Ir(CH₂CHCH₂)₃* dissociation to Ir(CH₂CHCH₂)₂(CH₂CCH₂)* + H* on NH/Ir(111) with 5.6 NH species/nm², 1.61 nm² cell
functional: RPBE//rev-vdW-DF2
remark: the layer has a lower arrangement that the search missed; the search may have missed a lower arrangement of the layer; any barrier to entering the layer is left out
energy of the transition state relative to the gas-phase reactant: 1.77 eV

reaction Si₃H₈* → SiH₃SiHSiH₃* + H* on Si-terminated TaSi₂(101̄2) precovered with 7.9 CH₃O per nm², 1.53 nm² cell
functional: optB88-vdW//rev-vdW-DF2
remark: the same calculation in rev-vdW-DF2 missed its lab check on clean surfaces' barriers; the layer has a lower arrangement that the search missed; the surface itself rearranges; counts from the reactant's rearranged layer; the top may be too high, as its layer is in a higher form than the reactant's; the search may have missed a lower arrangement of the layer; may include a further rebuilding of the surface; getting through the layer probably has a higher barrier; only an estimate, as no saddle converged; further bonds break past the saddle
energy of the transition state relative to the gas-phase reactant: 1.28 eV

HCOOH* → COOH* + H* on Mo(321) already carrying 6.3 × 10¹⁴ Br adatoms/cm², 1.11 nm² cell
functional: rev-vdW-DF2
remark: this method missed its lab check on clean surfaces' barriers; any barrier to entering the layer is left out
energy of the transition state relative to the gas-phase reactant: -0.53 eV

elementary step CH₃OH* ⟶ CH₃O* + H* on a Ru(0001) surface precovered with 2,4-dimethylpentadienyl (C7H11) at 1.3 nm⁻², 1.59 nm² cell, dmpd: 2,4-dimethylpentadienyl
functional: RPBE//rev-vdW-DF2
remark: any barrier to entering the layer is left out
energy of the transition state relative to the gas-phase reactant: 0.69 eV

SiH₃Cl* dissociation into SiH₂Cl* and H* on the Si-terminated (112) surface of tetragonal WSi₂ with 6.4 preadsorbed Br atoms per nm², 1.24 nm² cell
functional: rev-vdW-DF2
remark: this method missed its lab check on clean surfaces' barriers; the layer has a lower arrangement that the search missed; the surface itself rearranges; the layer rearranges into a higher form than its reference, and a lower one may exist
energy of the transition state relative to the gas-phase reactant: 0.89 eV

the reaction AlH3(N(CH3)3)* → AlH3* + N(CH3)3* on Al-terminated γ-TiAl(110) precovered with 8.8 Cl per nm², 1.37 nm² cell
functional: RPBE//rev-vdW-DF2
remark: the layer has a lower arrangement that the search missed; the surface itself rearranges; counts from the reactant's rearranged layer; the search may have missed a lower arrangement of the layer; may include a further rebuilding of the surface; the layer is metastable; only an estimate, as no saddle converged
energy of the transition state relative to the gas-phase reactant: 0.09 eV
energy of the transition state less that on the clean surface, both relative to the gas: 0.30 eV

reaction Rh(acac)(cod)* → Rh(CH3C(O)CHC(CH2)O)(cod)* + H* on Rh(211) precovered with 7.3 CO per nm², 1.78 nm² cell, acac: acetylacetonate, cod: 1,5-cyclooctadiene
functional: RPBE//rev-vdW-DF2
remark: the barrier may be too high, as the path starts above the reactants' lowest state
energy of the transition state relative to the gas-phase reactant: 3.52 eV
energy of the transition state less that on the clean surface, both relative to the gas: 3.10 eV

Ni(CH₂CHCH₂)₂* dissociation into Ni(CH₂CHCH₂)(CH₂CCH₂)* and H* on Si-terminated NiSi₂(111) with 15.6 preadsorbed Ni atoms per nm², 1.15 nm² cell
functional: optB88-vdW//rev-vdW-DF2
remark: the same calculation in rev-vdW-DF2 missed its lab check on clean surfaces' barriers
energy of the transition state relative to the gas-phase reactant: -1.37 eV